Computed values

With rev-vdW-DF2, we obtain for Ir(C2H4)2(acac) adsorbed on Ir(211) precovered with 6.6 CH3 per nm² (1.82 nm² cell, acac: acetylacetonate) a longest Ir–C bond in the adsorbed species of 2.12 Å, a longest C-C bond length in the adsorbate of 1.50 Å, a longest Ir–O bond in the adsorbed species of 2.05 Å and a length of the C–O bond in the adsorbed state of 1.29 Å.